PBEsol gives C₂SiSn₃ [No. 156] (3 GPa) a mean density of states in a window of roughly ±0.2 eV centred on EF of 0.342 states/eV per atom.